Calculated properties

Crystal  Symmetry  System  Method  Remark  Result
CaTiSb$_{2}$  R3m, #160  (11$\bar{2}$0)-oriented surface, 8.1 Å film  DFT-PBEsol  -  density of states within about 0.2 eV of the Fermi level 0.550 states/eV per atom
Zr$_{2}$In  C2/m, #12  (001)-oriented surface, 13.8 Å film  DFT-PBEsol  -  density of states within about 0.2 eV of the Fermi level 0.972 states/eV per atom
BaIr$_{2}$PdGa$_{4}$  R$\bar{3}$m, #166  (11$\bar{2}$0)-oriented surface, 6.4 Å film  DFT-PBEsol  doubtful  density of states within about 0.2 eV of the Fermi level 0.614 states/eV per atom
LaPdMnGe$_{2}$  I$\bar{4}$m2, #119  -  DFT-r2SCAN  -  density of states within about 0.2 eV of the Fermi level 0.320 states/eV per atom; spin polarisation near the Fermi level 13.84 %; largest spin moment on one atom 3.814 μB
W$_{7}$Mo$_{5}$  C2/m, #12  (100)-oriented surface, 20.0 Å film  HSE12s  -  density of states within about 0.2 eV of the Fermi level 0.440 states/eV per atom
Zr$_{3}$Pd$_{2}$Al  P4/mmm, #123  (101)-oriented surface, 11.7 Å film  DFT-r2SCAN  -  density of states within about 0.2 eV of the Fermi level 0.790 states/eV per atom
VCr  Cmmm, #65  (010)-oriented surface, 8.3 Å film  DFT-r2SCAN  -  density of states within about 0.2 eV of the Fermi level 0.900 states/eV per atom
Sr  Im$\bar{3}$m, #229  (111)-oriented surface, 8.1 Å film  WC  -  density of states within about 0.2 eV of the Fermi level 0.928 states/eV per atom
Ta$_{8}$V  I4/mmm, #139  (110)-oriented surface, 13.8 Å film  rMS-RPBEl  -  density of states within about 0.2 eV of the Fermi level 1.290 states/eV per atom
Mg$_{4}$FeRh$_{5}$  P4/mmm, #123  -  DFT-r2SCAN  -  density of states within about 0.2 eV of the Fermi level 0.411 states/eV per atom; spin polarisation near the Fermi level 2.06 %; largest spin moment on one atom 3.475 μB
TiPdZnAl  F$\bar{4}$3m, #216  (110)-oriented surface, 10.9 Å film  DFT-HSE06  -  density of states within about 0.2 eV of the Fermi level 0.243 states/eV per atom
MgNiSn$_{2}$  Cmmm, #65  (100)-oriented surface, 11.5 Å film  DFT-PBEsol  -  density of states within about 0.2 eV of the Fermi level 0.533 states/eV per atom
PtSeTe  P2$_{1}$/m, #11  (010)-oriented surface, 5.9 Å film  DFT-PBEsol  -  density of states within about 0.2 eV of the Fermi level 0.453 states/eV per atom
Ni$_{2}$As  Fm$\bar{3}$m, #225  (111)-oriented surface, 15.6 Å film  r2SCAN+rVV10  -  density of states within about 0.2 eV of the Fermi level 0.802 states/eV per atom
ScHfTe$_{4}$  P2/m, #10  two-dimensional (2D) nanosheet, 1 layer  vdW-DF-cx  -  density of states within about 0.2 eV of the Fermi level 0.355 states/eV per atom
Zr$_{2}$NiSi$_{2}$  C2/m, #12  -  DFT-r2SCAN  -  density of states within about 0.2 eV of the Fermi level 0.559 states/eV per atom
TaNb$_{2}$Mo$_{3}$  Amm2, #38  (010)-oriented surface, 4.8 Å film  MS-B86bl  -  density of states within about 0.2 eV of the Fermi level 0.875 states/eV per atom
Ti$_{3}$Ru$_{2}$  P4/mmm, #123  -  DFT (LDA)  -  density of states within about 0.2 eV of the Fermi level 0.618 states/eV per atom
6R-CaSi$_{2}$  -  (11$\bar{2}$0)-oriented surface, 5.8 Å film  DFT-r2SCAN  -  density of states within about 0.2 eV of the Fermi level 0.460 states/eV per atom
WIrRh  P21/m  (010) surface, 8.7 Å film  DFT-HSE06  -  density of states within about 0.2 eV of the Fermi level 0.678 states/eV per atom
IrIn2  -  (110) film, about 9 Å thick, with Sn for the outermost In  DFT-r2SCAN  doubtful  density of states within about 0.2 eV of the Fermi level 0.514 states/eV per atom
Ag$_{6}$Al  C2/m, #12  (001)-oriented surface, 6.3 Å film  r2SCAN+D3(BJ)-ATM  -  density of states within about 0.2 eV of the Fermi level 0.279 states/eV per atom
TiPd2Au4  C2/m  (100) surface, 13.5 Å film  mBEEF  -  density of states within about 0.2 eV of the Fermi level 0.520 states/eV per atom
BaAuGe  -  (11-20) film, about 9 Å thick (on the ordered crystal's own axes), with La for the outermost Ba  DFT-r2SCAN  -  density of states within about 0.2 eV of the Fermi level 0.675 states/eV per atom
Y$_{3}$PtIn$_{5}$  P$\bar{6}$2m, #189  (10$\bar{1}$0)-oriented surface, 12.8 Å film  DFT-PBEsol  -  density of states within about 0.2 eV of the Fermi level 0.538 states/eV per atom
MgAg$_{3}$  P6$_{3}$/mmc, #194  (0001)-oriented surface, 7.1 Å film  DFT-PBEsol  -  density of states within about 0.2 eV of the Fermi level 0.388 states/eV per atom
AgCu$_{4}$Al$_{3}$  P3m1, #156  (11$\bar{2}$0)-oriented surface, 4.1 Å film  HISS  -  density of states within about 0.2 eV of the Fermi level 0.334 states/eV per atom
Sc$_{2}$Ag$_{2}$Al  Cmmm, #65  (110)-oriented surface, 8.4 Å film  DFT (LDA)  -  density of states within about 0.2 eV of the Fermi level 0.979 states/eV per atom
Ca4Mg  P-421c  -  DFT-r2SCAN  -  density of states within about 0.2 eV of the Fermi level 1.075 states/eV per atom
GdHg  Pm$\bar{3}$m, #221  (110)-oriented surface, 7.8 Å film  DFT-HSE06  -  density of states within about 0.2 eV of the Fermi level 0.639 states/eV per atom; spin polarisation near the Fermi level 13.10 %; largest spin moment on one atom 7.434 μB
Ta$_{6}$Ru$_{5}$Rh  C2/m, #12  (110)-oriented surface, 8.1 Å film  DFT-r2SCAN  -  density of states within about 0.2 eV of the Fermi level 0.788 states/eV per atom
IrSnSe4  C2/m  sheet, 1 layer  rVV10  -  density of states within about 0.2 eV of the Fermi level 0.886 states/eV per atom